Calculated properties

gaseous SbCl2(SH) (name: dichloro(sulfanyl)antimony) was studied in binary-encounter-Bethe (BEB) theory on G0W0 levels//ωB97X-D3(BJ) (remark: not checked against measurements), where its 12 eV total electron ionisation (EI) cross-section equals 0.623 Å², its 15 eV total electron ionisation (EI) cross-section equals 2.98 Å², its 20 eV total electron ionisation (EI) cross-section equals 6.97 Å², its 30 eV total electron ionisation (EI) cross-section equals 11.9 Å², its 50 eV total electron ionisation (EI) cross-section equals 15.3 Å² and its 70 eV total electron ionisation (EI) cross-section equals 15.5 Å².
Within r²SCAN, Sn at the Ir Σ3 (112)[1$\bar{1}$0] symmetric tilt GB (fcc) (substituting for Ir 0.5 Å from the boundary plane, one solute atom per 0.72 nm²) (remark: this method missed its lab check) is found to have an impurity segregation energy with respect to the substitutional position in bulk Ir (negative = attractive) of -0.59 eV.
the exchange reaction SiHF$_{3}$(g) + SiH$_{4}$(g) → SiH$_{2}$F$_{2}$(g) + SiH$_{3}$F(g) was studied in ωB97X-D3(BJ), where its Δ‡S at 298 K and 1 bar (singlet PES, referenced to separated reactants) equals -130.3 J/(mol K) and its zero-point energy correction to the activation enthalpy from separated reactants (singlet pathway) equals 7.9 kJ mol⁻¹.
Within r²SCAN + Landauer transport, Ru at the Σ7 (321)[-111] symmetric tilt grain boundary in bcc Mo (substituting for Mo, 2.69 solute atoms per nm²) (remark: this method missed its lab check on pure metals' clean boundaries; the solute changed the boundary's structure; may not be converged) is found to have an added area-specific resistance vs. the undoped boundary of 0.063 fΩ m², an areal resistance of 0.830 fΩ m², a mean electron reflectance of 49.7 % and a ballistic Landauer conductance per unit area of 0.5988 ×10¹⁵ S/m².
Fe incorporated on the Ti sublattice (FeTi) in anatase (titania) (net spin 3 μB at charge +1 and 4 μB at charge 0) was studied in r²SCAN (remark: the same atoms are lower as another defect; such barriers missed their lab check, and real ones can be far lower), where its electron capture barrier from Marcus theory (initial charge state +1) equals 0.16 eV.
a shorted metal-ferroelectric-metal structure of Pca2_1 HfO$_{2}$(111) with Ru(0001) as top and bottom electrodes (6 cation planes thick, hcp Ru strained to fit the film, abrupt single-domain model, polarization counted from cubic fluorite, with 1/2 N added for each outermost cation at its top interface, at the top electrode) was studied in LDA on r²SCAN+rVV10 geometries (remark: the same calculation in r2SCAN+rVV10 missed its lab check; includes any change in the interface's bonding), where its n-type SBH difference between polarization states (away from minus toward the electrode) equals -0.04 eV.
the elementary step SiH$_{2}$Cl* → SiHCl* + H* at the Si/Ti-terminated (0001) surface of Ti$_{5}$Si$_{3}$ was studied in optB88-vdW//rev-vdW-DF2 (remark: the same calculation in rev-vdW-DF2 missed its lab check; the program warned about an electronic state), where its activation energy from the adsorbed reactant equals 0.37 eV.
A Si atom (in C5H16NSi2; bonded to N and 2 C, and to N of the surface) of reacted SiMe3(NHSiMe3) (split into C5H16NSi2 (on Al and N) and CH3 (on Al)) on clean AlN(10$\bar{1}$0) surface (coverage 0.59 per nm²) was studied in r²SCAN on r²SCAN+rVV10 geometries (remark: other products may be lower), where its ground-state q$_{Bader}$(Si) equals 2.88 e, its Bader charge of Si with the core hole (hole charge included) equals 2.28 e and its Bader electrons gained by the adsorbate upon core-hole creation (overestimates the charge transfer) equals 0.39.